Simulation summary

Ba$_2$AgSbO$_6$ (space group No. 87), (100) facet, 8.4 Å film | HSE03 | calculated smallest direct gap 1.228 eV
CaAuBiSe$_3$ (space group No. 11), (010) facet, 8.1 Å film | DFT (r2SCAN) (remark: doubtful: it includes the strain energy of another functional's geometry) | specific surface energy 0.42 J m⁻²